{"compound": "surface obtained by adding 4.7 Cl atoms per nm² to bare W(110)", "system": "recoil ejection of WCl from the surface, kick along the outward normal to the group WCl as a whole with ligands that it shared with its neighbours, which has 10 W-W, 1 W-Cl and 2 Cl-W bonds to the surface and whose W lies 1.83 Å below the highest atom, 0.85 nm² cell at 0 K", "method": "r2SCAN molecular dynamics", "remark": "not checked against measurements", "outward kinetic energy left to the WCl once it has escaped (estimated after a recoil of 13.84 eV) [eV]": 0.68, "outward kinetic energy left to the WCl once it has escaped (estimated after a recoil of 14.78 eV) [eV]": 1.71}